| Compound | Case | Method | Remark | Result |
|---|---|---|---|---|
| a free-standing (010) film of 6 cation layers cut from monoclinic (P21/c) ZrO2 | with 2 × (O added as a peroxide) on each face per 27 Å² cell | r²SCAN on r²SCAN+rVV10 geometries | not checked against measurements | surface energy (mean of both faces, relative to the crystal and free O2 at 0 K) 1.45 J m⁻²; E − E_ref (ref.: bulk monoclinic P21/c with isolated O₂ at 0 K) 404.5 meV per cation; adsorption energy per O atom as peroxide, relative to the bare film and O₂ (negative if favorable) 0.053 eV; size of the vacuum-level shift from one face to the other 0.01 eV |
| freestanding HfO₂ membrane with (011) faces and 8 cation layers, derived from the monoclinic P21/c polymorph | with 1 × (O added as a peroxide) on each face per 37 Å² cell | PBEsol on r²SCAN+rVV10 geometries | not checked against measurements | surface energy (mean of both faces, relative to the crystal and free O2 at 0 K) 1.64 J m⁻²; E − E_ref (ref.: bulk monoclinic P21/c with isolated O₂ at 0 K) 476.1 meV per cation; adsorption energy per O atom as peroxide, relative to the bare film and O₂ (negative if favorable) 0.006 eV; size of the vacuum-level shift from one face to the other 0.00 eV |
| a free-standing (010) film of 6 cation layers cut from polar orthorhombic (Pca21) Hf0.5Zr0.5O2 | polar axis c, Hf and Zr in alternate planes, with 1 × (3 O replaced by 2 N) on each face per 27 Å² cell | PBEsol on r²SCAN+rVV10 geometries | not checked against measurements | surface energy (mean of both faces, relative to the crystal and free NH3 and H2O at 0 K) 4.54 J m⁻²; energy with respect to the bulk monoclinic (P21/c) phase and isolated NH₃ and H₂O molecules at 0 K 1308.5 meV per cation; relative energy of the parent bulk polymorph, referenced to bulk monoclinic P21/c 55.2 meV per cation; reaction energy ΔE of the bare slab with NH₃, giving off H₂O, per 3 O removed and 2 N incorporated (ΔE < 0 favourable) 4.527 eV; size of the vacuum-level shift from one face to the other 1.26 eV |